{"formula": "trigonal NbV5", "sg": "P-3m1", "xc": "DFT (PBEsol)", "atomic volume [Å³ per atom]": 13.7}